formula, symmetry, theory, remark, theoretical band gap [eV]
Sr4Ga8Ge15, R3, HSE06, -, 0.74
HgZnGeTe4, I-4, HSE06, -, 0.96
CdZnSb4, No. 22, HSE06, -, 0.34
CaDyNi3P3O, P4/nmm, r2SCAN, 4f levels left out, 0.00
Ba4Ca2LaAgHf8O24, No. 6, HSE06, -, 5.31
MgNi3O7, P63, HSE06, -, 2.56
Ba2AuP, No. 225, r2SCANh, -, 1.24
SrCa2Co3N3, Pmmm, HSE06, -, 0.70